Computed values

With HSE06 ΔSCF on r2SCAN geometries, we obtain for an O atom (neighbours Ga at 1.83 Å (which has 4 O), Zn at 1.95 Å (4 O), In at 2.06 Å (5 O); 2.53 Å from the defect) at an O vacancy (charge 0; the missing O was bonded to 1 In and 2 Zn; nearest metals Zn at 1.9 Å, In at 1.9 Å, Zn at 2.3 Å, Ga at 2.8 Å and Ga at 3.0 Å) in amorphous InGaZnO4 (remark: not checked against measurements; a learned potential made the glass) an O 1s core-level binding energy shift relative to the O average in the defect-free film of 0.17 eV.